Computed values

When AgSn₂ (Fm-3m, #225) is calculated with DFT-PBE, the lattice constant a is 6.794 Å.